Simulation summary

NaTa(BO3)2 [R-3] by r²SCAN -> magnetic moment per atom 0.00 μ_B/atom
Sc3B2NS [R3m, #160] by r²SCAN -> magnetic moment per atom 0.00 μ_B/atom
NaHSe [Pmc21, #26] by r²SCAN -> magnetic moment per atom 0.00 μ_B/atom
RbAs4O6Br [R3m, #160] by r2SCAN+rVV10 -> magnetic moment per atom 0.00 μ_B/atom
Y3Sc2Ge3 [P63/mcm, #193] by GGA-PBE -> magnetic moment per atom 0.00 μ_B/atom
Hf2BeZnB [Amm2, #38] by r²SCAN -> magnetic moment per atom 0.00 μ_B/atom
scheelite-type AgIO4 by r2SCAN+D4 -> magnetic moment per atom 0.00 μ_B/atom
La3Tl5 [Cmcm, #63] by r2SCAN+rVV10 -> magnetic moment per atom 0.00 μ_B/atom
Tl2SnAs2Se6 [P-3, #147] by rev-vdW-DF2 -> magnetic moment per atom 0.00 μ_B/atom
Cs2SrCl4 [Pbam] by r2SCAN+rVV10 -> magnetic moment per atom 0.00 μ_B/atom
CdI [P-3m1, #164] by optB86b-vdW -> magnetic moment per atom 0.00 μ_B/atom
LiSn [Pmma, #51] by r²SCAN -> magnetic moment per atom 0.00 μ_B/atom
K3Cu4Se4 [Amm2, #38] by r2SCAN+rVV10 -> magnetic moment per atom 0.00 μ_B/atom
RhSn2 [I4/mcm, #140] by r²SCAN -> magnetic moment per atom 0.00 μ_B/atom
GaAlI2Cl2 [Fmm2, #42] by r2SCAN+D4 -> magnetic moment per atom 0.00 μ_B/atom
Lu2O2(CO3) [Cmcm, #63] by r²SCAN -> magnetic moment per atom 0.00 μ_B/atom
AsH3 [R3m, #160] by r²SCAN -> magnetic moment per atom 0.00 μ_B/atom
Sc2NCl2 [R-3m] by r2SCAN+rVV10 -> magnetic moment per atom 0.00 μ_B/atom
TlAg2S2 [I4/mmm, #139] by r²SCAN -> magnetic moment per atom 0.00 μ_B/atom
kesterite Cu2ZnGeS4 by r²SCAN -> magnetic moment per atom 0.00 μ_B/atom
Pd3HgPbS2 [R-3m, #166] by GGA-PBEsol -> magnetic moment per atom 0.00 μ_B/atom
monoclinic CoAs2 by r²SCAN -> magnetic moment per atom 0.00 μ_B/atom
Tl2GeI4 [Pbca, #61] by r2SCAN+rVV10 -> magnetic moment per atom 0.00 μ_B/atom
La2LuTl [P4/mmm, #123] by r²SCAN -> magnetic moment per atom 0.00 μ_B/atom
BaNb2O5 [I-4m2, #119] by r²SCAN -> magnetic moment per atom 0.00 μ_B/atom
K4Hf3Se14 [C2/c, #15] by r2SCAN+rVV10 -> magnetic moment per atom 0.00 μ_B/atom
Cs8Ta7SbF48 [R-3, #148] by r²SCAN -> magnetic moment per atom 0.00 μ_B/atom
CsPd5BiS2 [Amm2, #38] by r2SCAN+rVV10 -> magnetic moment per atom 0.00 μ_B/atom
SrPtH4 [P4/mmm, #123] by r²SCAN -> magnetic moment per atom 0.00 μ_B/atom
Na4OI2 [I4/mmm] by rev-vdW-DF2 -> magnetic moment per atom 0.00 μ_B/atom
KSrTaO4 [P4/nmm, #129] by r2SCAN+rVV10 -> magnetic moment per atom 0.00 μ_B/atom
half-Heusler ScPdBi [F-43m] by r²SCAN -> magnetic moment per atom 0.00 μ_B/atom